At the r2SCAN+rVV10 level, Ba2SrPbSe4 (space group P2/m) shows an energy offset between the first and second valence bands of 0.38 eV.
According to r2SCAN meta-GGA, ordered Hf0.5Zr0.5In (space group Cmmm) (remark: metallic, and in good metals electrons carry most of the heat) has a K/G of 1.79, a speed of longitudinal sound waves of 4.35 km s⁻¹, a transverse sound velocity of 2.46 km s⁻¹, an average speed of sound of 2.74 km s⁻¹, a T_Debye of 293 K and a κph,min of 0.67 W/m-K.
According to r2SCAN meta-GGA, La2MgRuC (space group P4/mmm) has a principal EFG component Vzz at the C site of -3.82 ×10²¹ V/m² and a ηQ(C) of 0.00.
According to r2SCAN meta-GGA, IrPd3As8 (space group R-3) has a distance between nearest arsenic atoms of 2.41 Å, a nearest-neighbour bond length d(Ir–As) of 2.47 Å and a nearest-neighbour bond length d(Pd–As) of 2.50 Å.
According to r2SCAN meta-GGA, TmAgSn (space group P-62m) (remark: metallic, and in good metals electrons carry most of the heat) has a K/G of 1.87, a speed of longitudinal sound waves of 3.85 km s⁻¹, a transverse sound velocity of 2.15 km s⁻¹, an average speed of sound of 2.39 km s⁻¹, a T_Debye of 251 K and a κph,min of 0.56 W/m-K.
According to r2SCAN+U, FeSe3O9 (space group Cc) has a distance to the convex hull of 125 meV per atom and a ρ of 3.69 g/cm3.
At the r2SCAN meta-GGA level, ordered Cs0.5K1.5O (space group Pn-3m) shows a band gap Eg neglecting spin-orbit coupling (r2SCAN) of 1.87 eV.
At the r2SCAN+U level, Ca3LuTi4O12 (space group Pm) shows a Fermi-level DOS projected onto Ca 3d orbitals (per eV per Ca atom) of 0.015, a Fermi-level DOS projected onto Lu 5d orbitals (per eV per Lu atom) of 0.018, a Fermi-level DOS projected onto Lu 4f orbitals (per eV per Lu atom) of 0.001, a Fermi-level DOS projected onto Ti 3d orbitals (per eV per Ti atom) of 0.72 and a Fermi-level DOS projected onto O 2p orbitals (per eV per O atom) of 0.023.
According to r2SCAN meta-GGA, Rb2KIrO6 (space group Fm-3m) has a nearest-neighbour bond length d(Ir–O) of 1.84 Å, a nearest-neighbour bond length d(K–O) of 2.59 Å and a nearest-neighbour bond length d(Rb–O) of 3.15 Å.
According to r2SCAN meta-GGA, cubic Mn2RhSn has an E_f of -0.32 eV/atom.
According to r2SCAN meta-GGA, LaNi4Rh (space group Cmmm) has a bare intraband plasma frequency ħω_p of 3.76 eV, a smallest principal value of unscreened ħω_p of 3.57 eV, a lowest bulk plasmon energy of 8.59 eV, a negative of the ratio of the real to the imaginary part of the permittivity at 633 nm of 0.20, a solar absorptance at zero transmittance of 37 % and a visible light transmission (VLT) through a 10 nm film of 19 %.
According to r2SCAN meta-GGA, SrPt5Sb2 (space group Immm) has a 5d orbital population per Pt atom (occupied states) of 9.1, a centroid of the occupied Pt 5d PDOS (EF = 0) of -3.27 eV, a 5s orbital population per Sb atom (occupied states) of 1.6, a centroid of the occupied Sb 5s PDOS (EF = 0) of -10.54 eV, a 5p orbital population per Sb atom (occupied states) of 3.4 and a centroid of the occupied Sb 5p PDOS (EF = 0) of -4.65 eV.
According to r2SCAN meta-GGA, MnRhPt3 (space group Cmcm) has a mean Mn Bader volume of 9.6 Å3, a mean Rh Bader volume of 14.5 Å3 and a mean Pt Bader volume of 16.5 Å3.
According to r2SCAN meta-GGA, Sc2MnGeSi (space group C2/m) has a mean Bader charge on scandium atoms of 1.50 e, a mean Bader charge on manganese atoms of -0.06 e, a mean Bader charge on germanium atoms of -1.64 e and a mean Bader charge on silicon atoms of -1.31 e.
According to r2SCAN meta-GGA, Y8RhPt5 (space group I-4) has a mean Y Bader volume of 15.9 Å3, a mean Rh Bader volume of 32.2 Å3 and a mean Pt Bader volume of 33.8 Å3.
At the r2SCAN meta-GGA level, HfGeS (space group I4/mmm) shows a Fermi-level DOS projected onto Hf 5d orbitals (per eV per Hf atom) of 0.42, a Fermi-level DOS projected onto Ge 4s orbitals (per eV per Ge atom) of 0.058, a Fermi-level DOS projected onto Ge 4p orbitals (per eV per Ge atom) of 0.14 and a Fermi-level DOS projected onto S 3p orbitals (per eV per S atom) of 0.061.